## CaHgSn2P4 (No. 82)
r2SCAN+rVV10 results
a-axis lattice thermal conductivity at 300 K (r2SCAN, phonon BTE): 0.92 W/m·K
component of the lattice thermal conductivity tensor along b at 300 K (DFT-r2SCAN, BTE): 0.92 W/m·K
lattice thermal conductivity along the c axis at 300 K (BTE, r2SCAN): 0.71 W/m·K
phonon mean free path at 50% cumulative lattice thermal conductivity at 300 K (BTE, r2SCAN): 3.7 nm
average lattice thermal conductivity κ_L at 300 K without isotope scattering (Boltzmann transport equation, r2SCAN): 0.85 W/m·K
four-phonon scattering fraction for heat-carrying modes at 300 K from the Boltzmann transport equation with r2SCAN: 22.5 %

## Er3TlS (No. 62)
DFT-r2SCAN results
ΔE_f: -1.12 eV atom⁻¹

## Hg2ZnS3 (No. 36)
HSEsol results
volume: 22.9 A^3/atom

## Ti2WGa (Fm-3m)
DFT-r2SCAN results
net spin moment: 0.00 μ_B/atom